Calculated properties

MoO3·H2O (P21/c) was studied in r²SCAN+rVV10, where its minimum optical vibrational frequency equals 45 1/cm and its ω_max(Γ) with LO–TO splitting equals 3596 1/cm.
Within r²SCAN+rVV10, ordered Cs0.5K0.5F (Fm-3m) is found to have a minimum optical vibrational frequency of 110 1/cm and a spectral width with ε′ < 0 between 30 and 330 cm⁻¹ of 152 1/cm.
Within r²SCAN+rVV10, PbBr2 (lead bromide) (Fm-3m) is found to have a minimum optical vibrational frequency of 53 1/cm and a highest phonon frequency of 135 1/cm.
Within r²SCAN+rVV10, MgTlSb (magnesium thallium antimonide) (P4/nmm) is found to have a minimum optical vibrational frequency of 39 1/cm and an ω_max(Γ) with LO–TO splitting of 246 1/cm.
Within r²SCAN+rVV10, HgO (C2/c) is found to have a minimum optical vibrational frequency of 60 1/cm, an ω_max(Γ) with LO–TO splitting of 663 1/cm and a total width of the hyperbolic bands of 274 1/cm.
Within r²SCAN+rVV10, TlGaTe2 (thallium gallium telluride) (I4/mcm) is found to have a minimum optical vibrational frequency of 22 1/cm and an ω_max(Γ) with LO–TO splitting of 227 1/cm.
KF5 (Imm2) was studied in r²SCAN+rVV10, where its minimum optical vibrational frequency equals 30 1/cm, its ω_max(Γ) with LO–TO splitting equals 799 1/cm and its total width of the hyperbolic bands equals 413 1/cm.
Within r²SCAN+rVV10, CaCN2 (R-3m) is found to have a minimum optical vibrational frequency of 253 1/cm, an ω_max(Γ) with LO–TO splitting of 2224 1/cm and a total width of the hyperbolic bands of 212 1/cm.